Pd6ZrMg [P4/mmm]
functional: DFT (r2SCAN)
lightness in the CIE L*a*b* color space: 83
CIELAB a*: -4
CIELAB b* (+ yellow, − blue): -3
colour coordinate C* (CIELAB): 4

RuMn8 [I4/mmm]
functional: DFT (r2SCAN)
Fermi-level DOS projected onto Mn 3d orbitals (per eV per Mn atom): 0.42
Fermi-level DOS projected onto Ru 4d orbitals (per eV per Ru atom): 0.35

NiSmSi3 [Cmmm]
functional: DFT (r2SCAN)
electric field gradient (EFG) Vzz at nickel nuclei: -2.97 ×10²¹ V/m²
ηQ(Ni): 0.23
Ni quadrupolar coupling constant CQ (absolute value): 11.6 MHz
highest zero-field quadrupole resonance frequency of the Ni nuclei: 5.87 MHz

Ni2MgCl6 [C2/m]
functional: r2SCAN+U+rVV10
electron effective mass along the b axis: 2.5 m_0
electron effective mass me* along the c direction: 22 m_0

Zn2PtY8 [C2/m]
functional: DFT (r2SCAN)
ρλ along the worst axis: 34.8 ×10⁻¹⁶ Ω m²
current spin polarization: 10 %

CuCaP [I41md]
functional: DFT (r2SCAN)
volume per atom: 18.4 Å³/atom

SnRh4Mg3 [R-3m]
functional: DFT (r2SCAN)
volume per atom: 15.1 Å³/atom

Cs3Ca2HgF9 [P-3m1]
functional: DFT (r2SCAN)
energy separation between the two highest valence bands: 0.00 eV

Ba4P3 [Pbam]
functional: hybrid DFT (HSE06)
calculated minimum vertical gap between the valence and conduction bands: 1.49 eV
calculated band gap with SOC: 1.36 eV

CsMnBr3 [R-3m]
functional: r2SCAN+U+rVV10
E_f: -1.64 eV/atom

In3PdNa3O8 [R-3m]
functional: r2SCAN shifted to the HSE06 gap
refractive index n (λ → ∞): 2.00
electronic dielectric constant: 3.98
RI at 589 nm: 2.06
Δn(λ → ∞): 0.164
birefringence at 589 nm: 0.188
Abbe no.: 19

NbKO2F2 [P21/m]
functional: DFT (r2SCAN)
electron density-of-states effective mass: 5.2 m_0
Nc at room temperature: 2.9e+20 per cm³
energy of the next conduction band above the lowest one: 0.20 eV
hole eff. mass: 4.3 m_0
valence-band density-of-states effective mass: 7.8 m_0
effective density of states at the valence band edge at room temperature: 5.4e+20 per cm³

Al2CuIr2CoTi2 [P-4m2]
functional: DFT (r2SCAN)
DOS at the Fermi level (SOC included): 0.55 per eV per atom
cohesive energy with SOC: 5.53 eV/atom

UKCs2F8 [I-4m2]
functional: r2SCAN+U
electric field gradient (EFG) Vzz at potassium nuclei: -0.47 ×10²¹ V/m²
ηQ(K): 0.00
K quadrupolar coupling constant CQ (absolute value): 0.689 MHz
highest zero-field quadrupole resonance frequency of the K nuclei: 0.344 MHz
electric field gradient (EFG) Vzz at fluorine nuclei: 6.08 ×10²¹ V/m²
ηQ(F): 0.17

TaV4Ru5 [P4/mmm]
functional: DFT (r2SCAN)
E_f: -0.32 eV/atom

WNb5 [Cmmm]
functional: DFT (r2SCAN)
Fermi-level DOS projected onto Nb 4d orbitals (per eV per Nb atom): 1.05
Fermi-level DOS projected onto W 5d orbitals (per eV per W atom): 0.78